{"formula": "IrScGe(100) slab", "sg": "Pnma", "case": "top layer Sc, then Ir", "xc": "r²SCAN", "electron work function [eV]": 2.89}
{"formula": "BaZnSi", "sg": "P63/mmc", "case": "(0001) surface, ending in half a plane of Ba over ZnSi", "xc": "r²SCAN", "electron work function [eV]": 1.31}
{"formula": "RhNi2S4(011) slab", "sg": "Imma", "case": "top layer Ni, then 4 S", "xc": "r²SCAN", "electron work function [eV]": 6.07}
{"formula": "Al4FeY2Ge2(001) slab", "sg": "I4/mmm", "case": "top layer Y, then Ge", "xc": "r²SCAN", "electron work function [eV]": 3.05}
{"formula": "La2CuSbS6", "sg": "P21/c", "case": "(001) surface, ending in La2S2 over 2 S", "xc": "r²SCAN", "electron work function [eV]": 3.93}
{"formula": "PdSb2", "sg": "Pa-3", "case": "(111) surface, ending in half a plane of Sb over 3 Sb", "xc": "r²SCAN", "electron work function [eV]": 4.53}
{"formula": "ZnPdEr(10-10) slab", "sg": "P-62m", "case": "top layer Er, then Pd", "xc": "r²SCAN", "electron work function [eV]": 3.32}
{"formula": "Y5Sb4S(110) slab", "sg": "I4/m", "case": "top layer YSb, then YSb", "xc": "r²SCAN+rVV10", "electron work function [eV]": 3.82}
{"formula": "Al8Fe2La(110) slab", "sg": "Pbam", "case": "top layer Al, then Al (out of 3 Al) and Al", "xc": "r²SCAN", "electron work function [eV]": 4.18}
{"formula": "PdNbZr2(100) slab", "sg": "P4/mmm", "case": "top layer 2 Zr, then NbPd", "xc": "r²SCAN", "electron work function [eV]": 3.38}
{"formula": "CaAg2IrF8", "sg": "P2/m", "case": "(001) surface, ending in half a plane of Ag over F", "xc": "r²SCAN", "electron work function [eV]": 5.50}
{"formula": "Cu3Pt(100) slab", "sg": "Pm-3m", "case": "top layer 2 Cu, then PtCu", "xc": "r²SCAN", "electron work function [eV]": 4.58}